RuNbSi (No. 187), +1% (10$\bar{1}$0) biaxial strain / r2SCAN / lowest optical phonon at the zone centre (negative if imaginary) 125.0 cm⁻¹
Pt2CuB (P-3m1) / PBEsol / resistivity times mean free path, ρλ (mean over directions) 15.23 10⁻¹⁶ Ω m² / resistivity times mean free path, ρλ (in the basal plane) 18.62 10⁻¹⁶ Ω m² / resistivity times mean free path, ρλ (along c) 11.17 10⁻¹⁶ Ω m² / Poisson's ratio (Hill average) 0.406 / longitudinal speed of sound in a polycrystal 4.147 km/s / transverse speed of sound in a polycrystal 1.653 km/s
BiInPt$_{2}$Ti$_{2}$ (No. 122) / r2SCAN (remark: doubtful) / mean electron effective mass 0.70 m_e
IrAl$_{2}$ (No. 47) / PBEsol / volume 14.1 Å³/atom